[r2SCAN] LiHgI3 in C2/m, No. 12: average distance from Li to its 6 nearest neighbors = 3.022 Å
[r2SCAN] RbLi2O3 in Imm2, No. 44: average distance from Li to its 6 nearest neighbors = 2.097 Å